Computed values

formula  space group  system  theory  remark  result
the gas-phase dissociation Ti(SH)4 → Ti(SH)3 + SH  -  -  r2SCAN-D4//ωB97X-D3(BJ)  not checked against measurements  bond dissociation energy at 0 K 3.25 eV
pristine Ru(0001)  -  reaction SiMe2(C2H4CF3)(NMe2) → SiMe2(C2H4CF3)* + NMe2* (SiMe2(C2H4CF3)(NMe2) = (dimethylamino)dimethyl(3,3,3-trifluoropropyl)silane), in-plane cell area 1.01 nm²  rev-vdW-DF2//r2SCAN+rVV10  not checked against measurements  E(adsorbed products) − E(separated reactants), with the surface annealed -1.86 eV
interstitial H in amorphous In-Ga-Zn oxide (In:Ga:Zn = 3:1:2)  -  168-atom sample no. 6, Fermi level at the conduction band minimum, against ½H2  DFT (r2SCAN)  a learned potential made the glass; not checked against measurements  E_form (q = +1, most stable site) -1.31 eV; defect formation energy at the lowest-energy site (q = -1, only the hydride counted for q = -1) 1.16 eV
monoclinic HfO2  P21/c  Al_Hf-N_O pair, charge +3, spin 1/2, on the O site with 3 Hf at a mean 2.08 Å, about C1 symmetry, nucleus: Hf with 6 O at 2.00 to 2.24 Å and 1 N at 2.84 Å, 2.84 Å from the atom with the most spin  DD-PBE0 on HSE06 geometries  -  Voronoi spin population of the atom 0.012 electrons
Br-doped ZnO (P63mc, 6.25% of O sites substituted, 2.6×10²¹ cm⁻³)  -  periodic dopants in charge state q = 0, undoped lattice parameters from r2SCAN, w/o SOC  DFT (r2SCAN)  the same calculation in HSE06 missed its lab check; the Fermi level is uncertain  Fermi level position above the VBM 2.902 eV; optical band gap widening 1.899 eV
the gas-phase reaction Al(CH3CH(CH2)CH3)2(CH2CHCH2) → AlH(CH3CH(CH2)CH3)(CH2CHCH2) + CH3C(CH2)CH3  -  -  ωB97M(2)//PBE0-D3(BJ)  the same calculation in ωB97M-V missed its lab check  ΔH_298K of reaction 101.7 kJ mol⁻¹
defect complex V_O + 2 H near the heterointerface of an amorphous SiO2 film on amorphous InGaZnO4  -  at a depth of 3.3 Å in amorphous InGaZnO4 from interface 1  TASK  one site in one model; the glass itself may hold the carrier; the passivant doesn't stay bonded at the defect; includes a wider rearrangement of the stack; an unsure charge correction; the same calculation in HSE06 missed its lab check  Fermi level above the amorphous InGaZnO4 VBM at which charge states +4 and +2 have equal formation energy 1.82 eV
clean (100) facet of the cubic polymorph of TaN (distorted structure)  -  C atom (in C3H9Si; bonded to 3 H and Si; C-Si 1.92 Å) of reacted SiMe3(NHSiMe3) (split into C3H10NSi (on Ta) and C3H9Si (on Ta)), θ = 0.65 nm⁻²  r2SCAN ΔSCF on r2SCAN+rVV10 geometries  not checked against measurements; the thin slab distorts; the surface is metastable, as it has a lower form; the slab is probably too thin, so it may be 0.4 eV off; other products may be lower  core-level C 1s binding-energy shift (relative to C bonded to 3 H and Si in gaseous SiMe3(NHSiMe3), after adding the adsorbate-free surface's work function) -1.82 eV; initial-state part of the C 1s shift (relative to C bonded to 3 H and Si in gaseous SiMe3(NHSiMe3), after adding the adsorbate-free surface's work function) 0.41 eV; final-state (screening) part of the C 1s shift (relative to C bonded to 3 H and Si in gaseous SiMe3(NHSiMe3), after adding the adsorbate-free surface's work function) -2.23 eV